MgZnO2 (P3m1, No. 156); r²SCAN+D4 (remark: doubtful: it includes the strain energy of another functional's geometry); total-energy difference E − E_Cm 0.86 meV/atom
2H-SiC, started as wurtzite; PW91 (remark: doubtful: it includes the strain energy of another functional's geometry); total-energy difference E − E_Cm -625.3 meV/atom
CuAu-type InGaAs2; PBE+D3; total-energy difference E − E_Cm 5.00 meV/atom
Cd4SeTe3 (R3m, No. 160); DFT-PBE; total-energy difference E − E_Cm -1.89 meV/atom
VNbO4 (Cmmm, No. 65); AM05 (remark: doubtful: it includes the strain energy of another functional's geometry); total-energy difference E − E_Cm 8.28 meV/atom
wurtzite SiGe (P63mc, No. 186); AM05; total-energy difference E − E_Cm 19.01 meV/atom
YNb (Pm-3m, No. 221); PET-OMat-S (machine-learned potential); total-energy difference E − E_Cm 249.6 meV/atom
InAlN2 (I-42d); AM05 (remark: doubtful: it includes the strain energy of another functional's geometry); total-energy difference E − E_Cm -41.00 meV/atom
Cd2SeTe (P-4m2, No. 115); bond-order (force field); total-energy difference E − E_Cm -2.90 meV/atom
BAlN2 (P3m1, No. 156); rSCAN; total-energy difference E − E_Cm 36.75 meV/atom
LiNbO3-type ZnSnO3; LDA+U (remark: doubtful: it includes the strain energy of another functional's geometry); total-energy difference E − E_Cm -172.9 meV/atom
GaAlN2 (P3m1, No. 156); rSCAN (remark: doubtful: it includes the strain energy of another functional's geometry); total-energy difference E − E_Cm 2.86 meV/atom
InAlSb2 (R3m, No. 160); DFT-PBEsol; total-energy difference E − E_Cm -94.10 meV/atom
Ta2O5 (Pmmn, No. 59); DFT-PBE; total-energy difference E − E_Cm -57.35 meV/atom
SiSn (P63mc); DFT-r2SCAN (remark: doubtful: it includes the strain energy of another functional's geometry); total-energy difference E − E_Cm 24.13 meV/atom
ilmenite-type ZnSiO3 (R-3); DFT-r2SCAN (remark: doubtful: it includes the strain energy of another functional's geometry); total-energy difference E − E_Cm -192.8 meV/atom
rock-salt GeC (Fm-3m, No. 225); MACE-MPA-0 (machine-learned potential); total-energy difference E − E_Cm 521.0 meV/atom
Al2PAs (P-4m2, No. 115); PBE+D4; total-energy difference E − E_Cm -0.41 meV/atom
CoAl (R-3m, No. 166); DFT-r2SCAN (remark: doubtful: it includes the strain energy of another functional's geometry); total-energy difference E − E_Cm 127.0 meV/atom
GaAl (R-3m, No. 166); SevenNet-0 (machine-learned potential); total-energy difference E − E_Cm -18.57 meV/atom
CdMnS2 (R3m); WC (remark: not the ground state; doubtful: it includes the strain energy of another functional's geometry); total-energy difference E − E_Cm 13.23 meV/atom
CuZr (Pm-3m, No. 221); PW91 (remark: doubtful: it includes the strain energy of another functional's geometry); total-energy difference E − E_Cm 9.95 meV/atom
perovskite CdSnO3; DFT-PBEsol; total-energy difference E − E_Cm -101.1 meV/atom
GaAlAs2 (P3m1); MACE-MPA-0 (machine-learned potential); total-energy difference E − E_Cm 0.24 meV/atom